{"formula": "InPd2S3", "sg": "P-3m1", "case": "Pb_{In}, 1 in 6", "xc": "SevenNet-l3i5 (machine-learned potential)", "substitution energy [eV]": -0.14}